* MgZn₂O₃(133̄) slab [Cc, monoclinic], MgZn₂O₃-terminated, with MgZn₂O₃ beneath, from the bulk band edges: HSE conduction band minimum below the vacuum level 3.54 eV
* SrCaO2 [R-3m], (10-17) surface, ending in half a plane of Ca over O, from the bulk band edges: HSE conduction band minimum below the vacuum level -0.68 eV
* Ag3CuIn4Te8 [P-4], (101) surface, ending in Te over Te, 2 In, Te, Te and 2 In, from the bulk band edges: HSE conduction band minimum below the vacuum level 4.42 eV
* CaPd₃Ti₄O₁₂(110) slab [Im3̄, cubic], terminated by 2 O, with O beneath, from the bulk band edges: HSE conduction band minimum below the vacuum level 4.67 eV
* InSb₃S₆(101̄) slab [P2₁/m, monoclinic], S-terminated, with Sb (out of SbS) and S beneath, from the bulk band edges: r²SCAN+rVV10 conduction band minimum below the vacuum level 4.36 eV
* α-manganese sulfate(011) slab, terminated by 2 O, with 2 O and S beneath, from the bulk band edges: HSE conduction band minimum below the vacuum level 2.23 eV
* Ba₂MnO₃(010) slab [C2/c, monoclinic], terminated by a half layer of Mn₄O₂, with 2 O beneath, from the bulk band edges: HSE conduction band minimum below the vacuum level 0.18 eV
* Cs₃Zr₇BCl₂₀(101̄1) slab [R3̄c, rhombohedral], terminated by Cl (out of ZrCl₃), with 2 Cl (out of ZrCl₄), ZrCl (out of ZrCl₃), Cl, Zr, Cl, 2 Cl and Zr beneath, from the bulk band edges: HSE conduction band minimum below the vacuum level 3.36 eV
* ordered Mg₀.₅Hg₀.₅S(112) slab [P4̄m2, tetragonal], MgHgS₂-terminated, with MgHgS₂ beneath, from the bulk band edges: r²SCAN conduction band minimum below the vacuum level 4.72 eV
* ordered Hf₀.₅Zr₀.₅O₂(101) slab [P4̄m2, tetragonal], O-terminated, with O and HfZr beneath, from the bulk band edges: r²SCAN conduction band minimum below the vacuum level 2.68 eV
* Cs₃MnO₃(010) slab [P1̄, triclinic], Cs-terminated, with Cs and 2 O beneath, from the bulk band edges: r²SCAN+U (remark: The ionisation energy lies outside the usual range, so it may be wrong) conduction band minimum below the vacuum level -0.79 eV
* Nb₂Se₉(011̄) slab [P1̄, triclinic], terminated by 3 Se, with 2 Se beneath, from the bulk band edges: HSE conduction band minimum below the vacuum level 3.82 eV
* zinc oxide(213̄0) slab [P6₃mc, hexagonal], ZnO-terminated, with Zn₂O₂ beneath, from the bulk band edges: HSE conduction band minimum below the vacuum level 4.49 eV; vs experiment: ZnO (phase not stated): electron affinity 4.1 eV (from conduction band level relative to vacuum)
* Ge₇Si₂₅(001) slab [P1, triclinic], Ge₂Si₂-terminated, with GeSi₃, Ge₂Si₂ and 4 Si beneath, from the bulk band edges: r²SCAN conduction band minimum below the vacuum level 4.15 eV
* ordered Mg₀.₅Zn₀.₅Se(110) slab [Pmc2₁, orthorhombic], MgZnSe₂-terminated, with MgZnSe₂ beneath, from the bulk band edges: r²SCAN+rVV10 conduction band minimum below the vacuum level 3.78 eV
* LaZnB5O10 [P21/c], (001) surface, ending in BO (out of BO2) over O (out of BO2) and B, from the bulk band edges: HSE conduction band minimum below the vacuum level 1.17 eV
* Tl₂HgSnSe₄(100) slab [I4̄2m, tetragonal], terminated by 2 Se, with Tl₂HgSn beneath, from the bulk band edges: HSE conduction band minimum below the vacuum level 4.34 eV
* Cs2PdI2Br4 [I4/mmm], (101) surface, ending in half a plane of I over Cs, from the bulk band edges: HSE conduction band minimum below the vacuum level 4.93 eV
* C-type thulium oxide(110) slab, TmO₂-terminated, with O, 2 Tm, O, TmO₂, Tm, 3 O, 2 Tm, 3 O, Tm, TmO₂, O, 2 Tm, O, TmO₂, Tm and 3 O beneath, from the bulk band edges: r²SCAN (remark: 4f levels left out) conduction band minimum below the vacuum level 0.85 eV
* Cu2ZnSiS4 [Pmn21], (230) surface, ending in half a plane of Cu2ZnSiS4 over Cu2ZnSiS4, from the bulk band edges: HSE conduction band minimum below the vacuum level 3.14 eV
* double perovskite Ba₂CaIrO₆(100) slab, O-terminated, with 2 Ba beneath, from the bulk band edges: r²SCAN conduction band minimum below the vacuum level 3.43 eV
* Na₂Cu(SO₄)₂·2H₂O(010) slab [P2₁/c, monoclinic], H-terminated, with O beneath, from the bulk band edges: r²SCAN conduction band minimum below the vacuum level 4.91 eV
* YCu₂O₄(101) slab [I4₁/a, tetragonal], O-terminated, with O and 3 Cu beneath, from the bulk band edges: HSE conduction band minimum below the vacuum level 6.77 eV
* LiGeTaO₅(112̄) slab [C2/c, monoclinic], O-terminated, with O and Li beneath, from the bulk band edges: HSE conduction band minimum below the vacuum level 3.25 eV
* Sr₂RhF₈(201̄) slab [C2/m, monoclinic], F-terminated, with F and Sr beneath, from the bulk band edges: r²SCAN conduction band minimum below the vacuum level 7.70 eV
* MgGa₂GeN₄(001) slab [I4̄2m, tetragonal], terminated by a half layer of Ga, with 2 N beneath, from the bulk band edges: HSE conduction band minimum below the vacuum level 1.92 eV
* LaYV₂O₈(110) slab [I4̄m2, tetragonal], terminated by 2 O, with YV beneath, from the bulk band edges: HSE conduction band minimum below the vacuum level 4.45 eV
* SnMoF₅(110) slab [C2/c, monoclinic], Sn-terminated, with 2 F beneath, from the bulk band edges: r²SCAN+U conduction band minimum below the vacuum level 2.01 eV
* dolomite calcium magnesium carbonate(0001) slab, terminated by a half layer of Mg, with CO₃ beneath, from the bulk band edges: HSE conduction band minimum below the vacuum level 0.63 eV
* BaSrMnWO₆(111) slab [F4̄3m, cubic], terminated by a half layer of Mn, with SrO₃ beneath, from the bulk band edges: r²SCAN+U conduction band minimum below the vacuum level 1.35 eV
* Ba₂MoO₅(011) slab [P1, triclinic], terminated by O (out of BaO), with O, MoO, Ba (out of BaO) and O beneath, from the bulk band edges: HSE conduction band minimum below the vacuum level 2.29 eV
* SrCaTi₂O₆(210) slab [Pmc2₁, orthorhombic], O-terminated, with O, O and SrCaTi₂ beneath, from the bulk band edges: HSE conduction band minimum below the vacuum level 3.70 eV